Au2Nb2Rh (Immm, #71) was studied in HISS+SOC, where its calculated band gap equals 0.00 eV. Within DFT (PBEsol), the (100) surface of Y2Pd2In (P4/mbm) (7.7 Å film) is found to have a calculated band gap of 0.00 eV. Ga2Y3Zn (P4/mmm, #123) was studied in hybrid DFT (HSE06), where its calculated band gap equals 0.00 eV. Within HSEsol, CoGaGeRu (110) (F-43m, #216) (d_slab = 8.3 Å) is found to have a calculated band gap of 0.00 eV.